Calculated properties

According to r2SCAN, Th at the Σ7 (321)[-111] symmetric tilt grain boundary in fcc Ir (substituting for Ir 2.5 Å from the boundary plane, one solute atom per 0.83 nm²) (remark: this method missed its lab check) has a segregation energy from a substitutional site in bulk Ir (negative if bound) of -1.08 eV.